When ordered Cs$_{0.4}$Li$_{0.6}$H [C2/m] is calculated with HSE06, the theoretical energy band gap is 3.81 eV.
We ran r2SCAN on Al$_{2}$GaBAs$_{4}$ [Pmm2] and found that its theoretical energy band gap is 0.96 eV.
We ran HISS on Ti3Ta3C4N2 [P4mm] and found that its theoretical energy band gap is 0.00 eV.
When AlPSiS [P3m1] is calculated with DD-RSH-CAM, the theoretical energy band gap is 2.10 eV.
We ran r2SCAN on FeRu$_{3}$Ga$_{12}$ [Amm2] and found that its theoretical energy band gap is 0.51 eV.
When CsI$_{2}$ [C2/m] (+6.75% shear strain between [010] and [100]) is calculated with r2SCAN, the theoretical energy band gap is 1.86 eV.
When Lu$_{3}$CuO$_{6}$ [P-1] (+3% uniaxial strain along [100]) is calculated with DD-r2SCANH+SOC, the theoretical energy band gap is 2.31 eV.
We ran HSE06 on MoIrGe [F-43m] (on the lattice of TiIrGe) and found that its theoretical energy band gap is 0.00 eV.